## Co₃PdNi₂ (space group No. 156)
GGA-PBEsol results
average DOS within approximately ±0.2 eV of the Fermi level: 1.064 states/eV per atom
spin polarisation of the electronic states near the Fermi level: -68.70 %
G_VRH: 109.4 GPa
aggregate Young's modulus Y (VRH): 282.8 GPa
c11: 405.9 GPa
c12: 154.3 GPa

## Nb₂NiAs (space group No. 11)
GGA-PBEsol results
average DOS within approximately ±0.2 eV of the Fermi level: 0.627 states/eV per atom

## CaNbO3 (space group Pnma), (001) surface, 5.5 Å film
r²SCAN results
average DOS within approximately ±0.2 eV of the Fermi level: 0.378 states/eV per atom

## (001)-oriented NaRhF₆ surface (space group No. 225), film 12.5 angstroms in thickness
GGA-PBEsol results
average DOS within approximately ±0.2 eV of the Fermi level: 0.948 states/eV per atom
spin polarisation of the electronic states near the Fermi level: -99.99 %
maximum site-projected spin moment: 1.031 μ_B

## TiTaFeCo (space group F-43m)
PBEsol+SOC results
average DOS within approximately ±0.2 eV of the Fermi level: 0.848 states/eV per atom
maximum site-projected spin moment: 1.048 μ_B
largest orbital moment magnitude on any atom: 0.061 μ_B

## (101̄0)-oriented Ca₃PdAl₃Ge₂ surface (space group No. 189), film 18.0 angstroms in thickness
GGA-PBEsol results
average DOS within approximately ±0.2 eV of the Fermi level: 0.511 states/eV per atom

## (101̄0)-oriented SrNiCu₂ surface (space group No. 166), film 7.1 angstroms in thickness
GGA-PBEsol results
average DOS within approximately ±0.2 eV of the Fermi level: 0.598 states/eV per atom

## NiCuSn2 (space group P-3m1)
HSE results
average DOS within approximately ±0.2 eV of the Fermi level: 0.293 states/eV per atom
Fermi velocity averaged over the Fermi surface: 11.61 10⁵ m/s

## TiPd (space group P4/mmm), (110) surface, 21.7 Å film
rev-vdW-DF2 results
average DOS within approximately ±0.2 eV of the Fermi level: 1.345 states/eV per atom

## (010)-oriented Sc₆NiZn₅ surface (space group No. 65), film 6.9 angstroms in thickness
DFT-LDA results
average DOS within approximately ±0.2 eV of the Fermi level: 1.200 states/eV per atom

## (101)-oriented V₅Se₄ surface (space group No. 87), film 6.2 angstroms in thickness
GGA-PBEsol results
average DOS within approximately ±0.2 eV of the Fermi level: 0.726 states/eV per atom

## FeHgO (space group No. 12)
mBEEF results
average DOS within approximately ±0.2 eV of the Fermi level: 0.484 states/eV per atom
spin polarisation of the electronic states near the Fermi level: -33.02 %
maximum site-projected spin moment: 3.093 μ_B